DFT results

At the PBEsol level, Cs6H4ClF (space group C2/m, #12) shows a lowest optical phonon frequency at Γ (imaginary shown as negative) of 26.29 cm^-1, an average high-frequency dielectric constant of 2.944 and a long-wavelength refractive index n_∞ averaged over polarisation directions of 1.716. At the PET-OMat-S (machine-learned potential) level, Ni2Mn3CoFe2 (space group R3m, #160) shows a lowest optical phonon frequency at Γ (imaginary shown as negative) of 59.88 cm^-1. According to rVV10, ordered ZrS1.5Se0.5 (space group Fmm2, #42) has a lowest optical phonon frequency at Γ (imaginary shown as negative) of 56.31 cm^-1. At the PET-MAD-S 1.6 (machine-learned potential) level, ZrMgNa2SeS3 (space group Pm, #6) shows a lowest optical phonon frequency at Γ (imaginary shown as negative) of 91.46 cm^-1. According to PET-MAD-S 1.6 (machine-learned potential), Lu3InC (space group Pm-3m) has a lowest optical phonon frequency at Γ (imaginary shown as negative) of 92.27 cm^-1. According to BLYP, CsIO3 (space group R3m) (-0.8% biaxial strain in the (0001) plane) has a lowest optical phonon frequency at Γ (imaginary shown as negative) of 63.88 cm^-1. According to SOGGA11, BiTh (space group P63/mmc, #194) has a lowest optical phonon frequency at Γ (imaginary shown as negative) of 83.06 cm^-1. According to HSE06, BiPbAu6 (space group Pmm2, #25) has a lowest optical phonon frequency at Γ (imaginary shown as negative) of 25.65 cm^-1. At the MACE-MPA-0 (machine-learned potential) level, Cu2Ag (space group Cmcm, #63) shows a lowest optical phonon frequency at Γ (imaginary shown as negative) of 73.96 cm^-1. At the EAM (force field) level, NiTa5 (space group C2/m, #12) shows a lowest optical phonon frequency at Γ (imaginary shown as negative) of 55.17 cm^-1. At the PET-OMat-S (machine-learned potential) level, SnGe4Si7 (space group Cm, #8) shows a lowest optical phonon frequency at Γ (imaginary shown as negative) of 61.43 cm^-1. According to HISS, Ta2CrCo (space group P4/mmm) has a lowest optical phonon frequency at Γ (imaginary shown as negative) of 100.5 cm^-1.